DFT results

| Compound | Space group | Theory | Remark | Result |
|---|---|---|---|---|
| WBa<sub>2</sub>S<sub>5</sub> | I4mm, #107 | r2SCAN+rVV10 | - | shear modulus 21.6 GPa; Young's modulus 54.9 GPa; Poisson ratio 0.27; density 4.75 g/cm³; hydrostatic bulk modulus 40.2 GPa; universal anisotropy index 0.10 |
| RhPt<sub>3</sub>Te<sub>8</sub> | C2/m, #12 | r2SCAN+rVV10 | - | absorption of a small sphere in water (400 to 700 nm) 13 μm²/μm³; absorption of a small sphere in water (700 to 1350 nm) 3.8 μm²/μm³ |
| NdLa<sub>2</sub>Rb<sub>3</sub>Te<sub>6</sub> | C2/m, #12 | r2SCAN+rVV10 | - | electron mass (along b) 0.51 m_e; electron mass (along a) 0.52 m_e; electron mass (normal to the ab plane) 0.70 m_e |
| C<sub>10</sub>H<sub>16</sub>N<sub>2</sub>O<sub>7</sub> | P1, #1 | r2SCAN+rVV10 | - | computed least direct gap 3.33 eV |
| Y<sub>4</sub>NS<sub>2</sub> | R-3m, #166 | r2SCAN | - | formation energy -1.84 eV per atom |
| IrFe<sub>2</sub>Cr | I-4m2, #119 | r2SCAN | - | mean Bader charge (Cr) 0.78 e; mean Bader charge (Fe) 0.30 e; mean Bader charge (Ir) -1.38 e |
| MgPd4P2 | Cmmm | r2SCAN | - | formation energy -0.59 eV per atom |
| NpCeNa<sub>2</sub>Te<sub>4</sub> | P2/m, #10 | r2SCAN+rVV10 | - | magnetisation 0.22 T |
| Au<sub>3</sub>CuPd<sub>4</sub> | I4/mmm, #139 | r2SCAN | - | states at the Fermi level per eV per atom of its element (Pd 4d) 0.61; states at the Fermi level per eV per atom of its element (Cu 3d) 0.18; states at the Fermi level per eV per atom of its element (Au 5d) 0.15 |
| Fe<sub>2</sub>Ag<sub>2</sub>Sr<sub>3</sub>O<sub>5</sub>S<sub>2</sub> | I4/mmm, #139 | r2SCAN | - | mean Bader basin volume (Ag) 17.7 Å³; mean Bader basin volume (Sr) 16.5 Å³; mean Bader basin volume (Fe) 8.3 Å³; mean Bader basin volume (O) 13.2 Å³; mean Bader basin volume (S) 24.4 Å³ |
| In<sub>2</sub>Ca<sub>6</sub>NSe | Fm-3m, #225 | r2SCAN+rVV10 | - | volume 27.9 Å³ per atom |
| Sb2SeSI2 | Pm | r2SCAN+rVV10 | - | nearest neighbours (Sb–S) 2.47 Å; nearest neighbours (Sb–Se) 2.60 Å; nearest neighbours (Sb–I) 3.12 Å |
| AuNb<sub>3</sub>Ta<sub>3</sub> | P-1, #2 | r2SCAN | - | states at the Fermi level per eV per atom of its element (Ta 5d) 0.84; states at the Fermi level per eV per atom of its element (Nb 4d) 0.79; states at the Fermi level per eV per atom of its element (Au 5d) 0.21 |
| Nd<sub>2</sub>(C<sub>2</sub>O<sub>4</sub>)<sub>3</sub>·6H<sub>2</sub>O | P-1, #2 | r2SCAN+rVV10 | - | mean Bader basin volume (Nd) 15.6 Å³; mean Bader basin volume (H) 1.8 Å³; mean Bader basin volume (C) 5.0 Å³; mean Bader basin volume (O) 16.3 Å³ |
| CrVSi<sub>4</sub> | C2/m, #12 | r2SCAN | - | volume 12.1 Å³ per atom |
| Ni6CuZn2 | C2/m | r2SCAN | - | magnetisation 0.22 T; spin polarisation at Fermi level -54 % |
| ZnRhY | P-62m, #189 | r2SCAN | - | permittivity at 633 nm (ε1) -0.80; permittivity at 633 nm (ε2) 18 |
| HfPtGa | P-62m | r2SCAN | - | plasma frequency 3.37 eV; rms Fermi velocity 6.38 ×10⁵ m/s; resistivity times mean free path 27.8 ×10⁻¹⁶ Ω m²; lowest plasma frequency 0.74 eV; highest plasma frequency 5.74 eV; resistivity times mean free path along best axis 9.57 ×10⁻¹⁶ Ω m² |
| MgY<sub>2</sub>Si<sub>2</sub> | P4/mbm, #127 | r2SCAN | - | computed band gap 0.00 eV |
| CdRb<sub>4</sub>Sb<sub>2</sub> | R-3m, #166 | r2SCAN+SOC | - | r2SCAN gap with the coupling 1.03 eV |
| C<sub>9</sub>H<sub>15</sub>NO | P2<sub>1</sub>, #4 | HSE06 | - | computed band gap 6.41 eV |
| Ga<sub>2</sub>Cu<sub>3</sub>Pt<sub>4</sub> | C2/m, #12 | r2SCAN | - | electrons per atom (filled shells, Pt 5d) 9.1; band centre from the Fermi level (filled shells, Pt 5d) -3.49 eV; electrons per atom (filled shells, Cu 3d) 9.7; band centre from the Fermi level (filled shells, Cu 3d) -2.67 eV; electrons per atom (filled shells, Ga 4s) 1.2; band centre from the Fermi level (filled shells, Ga 4s) -7.68 eV |
| RhYbB<sub>4</sub> | Pbam, #55 | r2SCAN | - | permittivity at 633 nm (ε1) 8.2; permittivity at 633 nm (ε2) 17 |
| Nb5Si3 | I4/mcm | r2SCAN | metallic, and in good metals electrons carry most of the heat | electronic thermal conductivity by Wiedemann Franz at 300 K 29 W/(m K); bulk over shear modulus 1.53; longitudinal sound speed 7.37 km/s; transverse sound speed 4.35 km/s; mean sound speed 4.82 km/s; Debye temperature 569 K; minimum lattice thermal conductivity 1.4 W/(m K) |